Simulation summary

crystal & case & functional & effective coordination number of Sc & average first-shell bond length of Sc [Å] & effective coordination number of Hf & average first-shell bond length of Hf [Å] & effective coordination number of Zr & average first-shell bond length of Zr [Å] \\
\hline
tetragonal (P42/nmc) Hf0.75Zr0.25O2 with Sc on 12.5% of the cation sites and compensating vacancies on 3.12% of the O sites & stress-free, one quasi-random Hf21Zr7Sc4O62 cell & r2SCAN+rVV10 & 6.3 & 2.146 & 6.8 & 2.141 & 7.0 & 2.165 \\